Simulation summary

When ZrAg2 [I4/mmm] is calculated with r2SCAN meta-GGA, the density of states within about 0.4 eV of the Fermi energy is 0.514 states/eV per atom. When Zr substituting for vanadium (Zr_V) (next to 8 V) in V₇Co [No. 229] (1 in 28) is calculated with r2SCAN meta-GGA, the density of states within about 0.4 eV of the Fermi energy is 1.252 states/eV per atom. We ran r2SCAN meta-GGA on a neutral vacancy on the Co sublattice (V_Co) (site 1 of 4) in TaNb₃Co₈ [No. 156] (36-atom cell) and found that its density of states within about 0.4 eV of the Fermi energy is 1.130 states/eV per atom, its spin polarization near the Fermi level is -17.07 %, its net spin magnetic moment per cell is 44 μB and its highest spin moment of any atom is 1.834 μB. When Co substituting for Pd (Co_Pd) in Ca₃Pd₂Ag₇ [No. 166] (25% Co) is calculated with N12, the density of states within about 0.4 eV of the Fermi energy is 0.559 states/eV per atom, the spin polarization near the Fermi level is -23.57 %, the net spin magnetic moment per cell is 1.329 μB and the highest spin moment of any atom is 1.456 μB. We ran r²SCAN+SOC on Na substituting for Ca (Na_Ca) (5-fold site) in Ca₄Au₂Ge [No. 166] (25% Na) (remark: doubtful: the average over energy may be far from the value at the Fermi level itself, and can even change the other way) and found that its density of states within about 0.4 eV of the Fermi energy is 0.342 states/eV per atom. We ran r2SCAN meta-GGA on the neutral Ni self-interstitial (Niᵢ) in Y₈Ni [No. 189] (27-atom cell) and found that its density of states within about 0.4 eV of the Fermi energy is 1.165 states/eV per atom. When a neutral Pd-on-Mg antisite in Mg2HfPd9 [P4/mmm] (48-atom cell) is calculated with r2SCAN meta-GGA, the density of states within about 0.4 eV of the Fermi energy is 0.732 states/eV per atom. When Pt₂GeSi [No. 51] is calculated with MS2, the density of states within about 0.4 eV of the Fermi energy is 0.173 states/eV per atom. We ran r2SCAN meta-GGA on PdIr2Si2 [C2/m] and found that its density of states within about 0.4 eV of the Fermi energy is 0.423 states/eV per atom. When In substituting for Al (In_Al) (site 1 of 2) in Al₄Zr₂C₅ [No. 12] (1 in 12) is calculated with DFT (PBEsol) (remark: doubtful: it relaxed to a cell whose proportions differ from the given one's by over 8%), the density of states within about 0.4 eV of the Fermi energy is 0.171 states/eV per atom. We ran HSE12 on a neutral Si-on-Sn antisite in Zr5Sn3Si [P63/mcm] (36-atom cell) and found that its density of states within about 0.4 eV of the Fermi energy is 0.411 states/eV per atom. When Hg substituting for Al (Hg_Al) (next to 1 Al and 4 Au) in Ba₂Au₂Al₆Si₃ [No. 107] (1 in 12) is calculated with HSE06 hybrid DFT, the density of states within about 0.4 eV of the Fermi energy is 0.269 states/eV per atom. We ran rev-vdW-DF2 on Mo substituting for vanadium (Mo_V) (site 1 of 2) in HfTi₅V₂N₄ [No. 6] (25% Mo) and found that its density of states within about 0.4 eV of the Fermi energy is 0.573 states/eV per atom. We ran r2SCAN meta-GGA on Cd substituting for Pd (Cd_Pd) in PdAu₇ [No. 225] (1 in 4) and found that its density of states within about 0.4 eV of the Fermi energy is 0.274 states/eV per atom. We ran r2SCAN meta-GGA on Co₂PtNi₉ [No. 123] and found that its density of states within about 0.4 eV of the Fermi energy is 1.114 states/eV per atom, its spin polarization near the Fermi level is -71.20 % and its highest spin moment of any atom is 2.007 μB. When Cd substituting for Mg in MgRh3B [C2] (1 in 6) is calculated with optB86b-vdW, the density of states within about 0.4 eV of the Fermi energy is 0.670 states/eV per atom. We ran r2SCAN meta-GGA on MgLaAu4Zn2 [R-3m] and found that its density of states within about 0.4 eV of the Fermi energy is 0.396 states/eV per atom. We ran vdW-DF3-opt1 on Y substituting for Hf (Y_Hf) (next to 3 Se and 3 Te) in Hf₂ZrSeTe₅ [No. 156] (25% Y) and found that its density of states within about 0.4 eV of the Fermi energy is 0.319 states/eV per atom. We ran DFT (PBEsol) on a neutral vacancy on the Sc sublattice (V_Sc) (site 5 of 5) in MgSc₁₄Hf [No. 123] (32-atom cell) and found that its density of states within about 0.4 eV of the Fermi energy is 1.682 states/eV per atom. We ran MS0 on Zr₃TiN₄ [No. 65] and found that its density of states within about 0.4 eV of the Fermi energy is 0.360 states/eV per atom. We ran AM05 on Hf₄ZrBN₄ [No. 87] and found that its density of states within about 0.4 eV of the Fermi energy is 0.246 states/eV per atom. When a neutral N vacancy (site 3 of 5) in Hf8CN7 [P2/m] (32-atom cell) is calculated with r2SCAN meta-GGA, the density of states within about 0.4 eV of the Fermi energy is 0.247 states/eV per atom. When a neutral vacancy on the Y sublattice (V_Y) in YPd₄P₂ [No. 136] (28-atom cell) is calculated with r2SCAN meta-GGA, the density of states within about 0.4 eV of the Fermi energy is 0.547 states/eV per atom. When a neutral Y-on-Al antisite (site 2 of 3) in CaY2Al9 [R-3m] (48-atom cell) is calculated with WC, the density of states within about 0.4 eV of the Fermi energy is 0.467 states/eV per atom. When Sn substituting for C (Sn_C) (site 1 of 3) in Ge₇Si₄C₃ [No. 8] (1 in 9) is calculated with HSEsol, the density of states within about 0.4 eV of the Fermi energy is 0.032 states/eV per atom. We ran r2SCAN meta-GGA on Sc₂Pt₃Al [No. 166] and found that its density of states within about 0.4 eV of the Fermi energy is 0.497 states/eV per atom. When Ge substituting for As (Ge_As) (next to 6 Fe and 3 Mn) in MnFeAs [No. 189] (1 in 9) is calculated with HSE06 hybrid DFT (remark: doubtful: the cells may be in different spin or electronic states, so their differences needn't come from the stated change), the density of states within about 0.4 eV of the Fermi energy is 0.321 states/eV per atom, the spin polarization near the Fermi level is -0.73 %, the net spin magnetic moment per cell is 47.5 μB and the highest spin moment of any atom is 3.731 μB. We ran r2SCAN meta-GGA on Zr substituting for La (Zr_La) in La₂RuNi₃ [No. 166] (1 in 8) and found that its density of states within about 0.4 eV of the Fermi energy is 0.765 states/eV per atom. When O substituting for B (O_B) in CrB₄ [No. 71] (1 in 24) is calculated with DFT-LDA, the density of states within about 0.4 eV of the Fermi energy is 0.235 states/eV per atom. When a neutral Sc-on-Fe antisite in Sc2Mn3Fe [P63/mmc] (36-atom cell) is calculated with HSE12, the density of states within about 0.4 eV of the Fermi energy is 0.469 states/eV per atom, the spin polarization near the Fermi level is -42.54 %, the net spin magnetic moment per cell is 61.71 μB and the highest spin moment of any atom is 3.626 μB. We ran DFT (PBEsol) on Hf2Nb16C15 [C2/m] (middle pair) and found that its density of states within about 0.4 eV of the Fermi energy is 0.305 states/eV per atom and its energy change ΔE on forming the pair from isolated defects is 0.032 eV. We ran DFT (PBEsol) on PtCu₅Ni [No. 1] and found that its density of states within about 0.4 eV of the Fermi energy is 0.547 states/eV per atom and its formation energy referenced to the R-3 phases of PtNi₆ and PtCu₆ is 5.503 meV atom⁻¹.